DFT results

[rev-vdW-DF2] SiCl4 on the bare nickel (100) surface, molecular adsorption, coverage 1.04 nm⁻² (remark: at best metastable, as a reacted form is lower in r2SCAN+rVV10): shortest interfacial Cl-Ni bond, adsorbate Cl to substrate Ni = 2.51 Å